Calculated properties

MoVSi4 [Cmmm] | PET-OMat-S (machine-learned potential) | formation energy per atom -0.45 eV/atom
MnCuAs [Pmm2] | GGA-PBEsol | formation energy per atom -0.02 eV/atom
BaPbTi2O6 [P4/mmm] | r²SCAN (remark: doubtful: it includes the strain energy of another functional's geometry) | formation energy per atom -2.99 eV/atom
AlInScN3 [P3m1] | GGA-PBE | formation energy per atom -0.81 eV/atom